Calculated properties

Formula & Space group & System & Functional & Remark & Result \\
\hline
Heusler TaRu$_2$Al & - & fixed MoRu$_2$Al cell & GGA-PBEsol & - & density of states within about 0.2 eV of the Fermi level 0.041 states/eV per atom; shear modulus (Hill average) 155.5 GPa; Young's modulus (Hill average) 398.5 GPa; elastic constant C11 518.3 GPa; elastic constant C12 196.7 GPa; elastic constant C44 152.0 GPa \\
trigonal CoAuCu$_2$Sn$_4$ intermetallic & P3m1 & - & r²SCAN & - & density of states within about 0.2 eV of the Fermi level 0.378 states/eV per atom \\
gamma'-MoC & P63/mmc & on the lattice of MoN & GGA-PBEsol & - & density of states within about 0.2 eV of the Fermi level 0.319 states/eV per atom \\
hexagonal ordered Mo$_{0.5}$W$_{0.5}$N & P-6m2 & +2.4% (10-10) biaxial strain & GGA-PBE & - & density of states within about 0.2 eV of the Fermi level 0.568 states/eV per atom \\
rock-salt HfN & Fm-3m & +1.5% biaxial strain in the (001) plane & revPBE & - & density of states within about 0.2 eV of the Fermi level 0.321 states/eV per atom; mean Fermi velocity 10.30 10⁵ m/s \\
tetragonal TlInSSe & P4/mmm & at 1 GPa & GGA-PBEsol & - & density of states within about 0.2 eV of the Fermi level 0.467 states/eV per atom; mean Fermi velocity 7.670 10⁵ m/s \\
δ-tungsten mononitride & - & +1.6% strain along the [1-100] axis, no transverse cell relaxation & GGA-PBEsol & - & density of states within about 0.2 eV of the Fermi level 0.527 states/eV per atom; mean Fermi velocity 6.893 10⁵ m/s \\
orthorhombic iron nickel boride (FeNiB$_2$) & Pmc2$_1$ & - & GGA-PBE & doubtful & density of states within about 0.2 eV of the Fermi level 0.278 states/eV per atom \\
orthorhombic CoAl$_7$ intermetallic & Pmmm & +0.5% (001) biaxial strain & DFT-LDA & - & density of states within about 0.2 eV of the Fermi level 0.341 states/eV per atom; energy relative to the unstrained cell 0.423 meV/atom; mean in-plane stress, positive in tension 1.010 GPa \\
FePtNi & P3m1 & +1% biaxial strain in the (0001) plane & DFT-LDA & - & density of states within about 0.2 eV of the Fermi level 0.939 states/eV per atom; mean Fermi velocity 3.751 10⁵ m/s; spin polarisation near the Fermi level -54.05 %; largest spin moment on one atom 2.704 μB \\
orthorhombic Ti$_2$CN & Pmm2 & +2.4% (100) biaxial strain, out-of-plane dimension fixed & WC & - & density of states within about 0.2 eV of the Fermi level 0.785 states/eV per atom; mean Fermi velocity 2.121 10⁵ m/s \\
monoclinic Pb$_5$GeSi$_2$ & Cm & fixed Sn$_5$GeSi$_2$ cell & r²SCAN & - & density of states within about 0.2 eV of the Fermi level 0.113 states/eV per atom \\